Simulation summary

Formula	Case	Method	Remark	Shortest C–Mo bond length between adsorbate and surface [angstrom]	Shortest I–Mo bond length between adsorbate and surface [angstrom]	Longest C-H bond length in the adsorbate [angstrom]	Length of the C–C bond in the adsorbed state [angstrom]	d_C–I of the adsorbed species [angstrom]
CH<sub>2</sub>CH<sub>2</sub>I(ads) on F-precovered Mo(110) with an F areal density of 10.7 × 10^14 cm⁻²	surface cell area 1.12 nm²	rev-vdW-DF2	the layer rearranges into a higher form than its reference, and a lower one may exist; an adsorbed state may be short-lived; the layer has a lower arrangement that the search missed	2.31	2.75	1.11	1.51	2.22